compound  space group  case  method  WF [eV]
Mn2CoB2  P4/mbm  (201) surface  DFT (r2SCAN)  4.9